[optB88-vdW//rev-vdW-DF2] decomposition of chemisorbed or physisorbed CH3CH(CH3)NCHCHNH to surface-bound CH3CH(CH3)NCHCHN and H on Ni/Si-terminated NiSi(111) (remark: the same calculation in rev-vdW-DF2 missed its lab check; the surface itself rearranges): activation barrier from the adsorbed reactant = 1.24 eV
[r2SCAN+rVV10] a single Co adatom on Ru(0001) with Ta in a quarter of its top layer (remark: the added element's arrangement is assumed): distance to the nearest Ru atom (at the easiest hop's saddle) = 2.31 Å, height above the clean surface's outermost atom (at the easiest hop's saddle) = 1.90 Å, Bader charge (at the easiest hop's saddle) = 0.06 e, magnitude of its Hirshfeld spin moment (at the easiest hop's saddle) = 2.09 μB
[RPBE//r2SCAN+rVV10] fluorinated bixbyite In2O3(111), with 3.4 F per nm², ligand transfer F* + BCl3 → Cl* + BFCl2, which hands Cl to a top In atom (originally bonded to 3 O and 3 F), 1.78 nm² cell (remark: not checked against measurements): adsorption energy before reaction (negative if bound) = -0.51 eV, reaction energy (from the separated reactants to the separated products) = -0.72 eV, reaction energy (from the separated reactants to the adsorbed products, before desorption) = -0.56 eV, desorption energy of the gaseous product = -0.16 eV
[DFT (r2SCAN)] gallium(III) nitride (P63mc), Mn substituting for Ga at an IDB*-type inversion domain boundary on (10-10), charge -1 (remark: not checked against measurements): segregation energy (on the site nearest the fault plane, negative if bound) = -0.081 eV